DFT results

According to PET-MAD-S 1.6 (machine-learned potential), tetragonal Rb₂Sc₂F₄Br₃Cl (space group I4mm) has a transverse speed of sound in a polycrystal of 2.567 km/s and an elastic Debye temperature of 291.6 K.

According to PBEsol, rhombohedral CaAg₂Ge (space group R-3m) has a resistivity times mean free path, ρλ (mean over directions) of 19.79 10⁻¹⁶ Ω m², a resistivity times mean free path, ρλ (in the basal plane) of 16.66 10⁻¹⁶ Ω m², a resistivity times mean free path, ρλ (along c) of 31.74 10⁻¹⁶ Ω m², a Poisson's ratio (Hill average) of 0.302, a longitudinal speed of sound in a polycrystal of 3.255 km/s and a transverse speed of sound in a polycrystal of 1.732 km/s.

At the r2SCAN level, tetragonal K₂FeGeTe₄ (space group I-42m) shows a calculated band gap of 0.20 eV.

According to HSE06, Zn5S3SeTe (space group R3m) has a volume of 22.3 Å³ per atom.

According to MACE-MPA-0+D3(BJ) (machine-learned potential), chalcopyrite CdSnAs₂ (-0.8% biaxial strain in the (110) plane) has an energy relative to the unstrained cell of 0.815 meV/atom and a mean in-plane stress, positive in tension of -0.576 GPa.

At the r2SCAN level, trigonal GaSc₂Al₃N₆ (space group P3m1) shows a volume of 9.5 Å³ per atom.

According to HSE06, orthorhombic In₄SiGeS₂Te₄ (space group Amm2) has a density of states within about 0.4 eV of the Fermi level of 0.342 states/eV per atom.

According to PBEsol, rock-salt CaO (space group Fm-3m) (+2% biaxial strain in the (110) plane, other dimensions held) has an energy relative to the unstrained cell of 8.561 meV/atom and a mean in-plane stress, positive in tension of 5.173 GPa.

At the PBEsol level, monoclinic BaSr₂NiO₄ (space group C2/c) (remark: doubtful) shows a hole mass (harmonic mean over directions) of 5.077 m_e.

According to r2SCAN, tetragonal HfGaAl₂ (space group P4/mmm) has an energy of formation of -0.39 eV per atom.

At the r2SCAN level, cubic Cu₃P (space group Pm-3m) (remark: without LO-TO splitting) shows a top optical phonon of 440 cm⁻¹.

At the PBEsol level, trigonal ScInGaAl₃P₆ (space group P3) shows a longitudinal speed of sound in a polycrystal of 6.106 km/s, a transverse speed of sound in a polycrystal of 3.026 km/s and an elastic Debye temperature of 360.8 K.

At the PBEsol+DMFT level, cubic VRh₇ (space group Fm-3m) shows a largest lasting moment of a d shell in the paramagnet of 0.351 μB, a largest instantaneous moment of a d shell of 1.923 μB and a mass enhancement of the quasiparticles of 1.239.

At the PET-OMat-S (machine-learned potential) level, monoclinic Nb₉FeRu₂ (space group C2/m) shows a transverse speed of sound in a polycrystal of 2.592 km/s and an elastic Debye temperature of 338.8 K.

At the r2SCAN+D3(BJ) level, rhombohedral LuH₂Br (space group R-3m) shows a volume of 14.5 Å³ per atom.

At the SevenNet-l3i5 (machine-learned potential) level, tetragonal CdGdPtGe₂ (space group I-4m2) shows a volume of 20.2 Å³ per atom.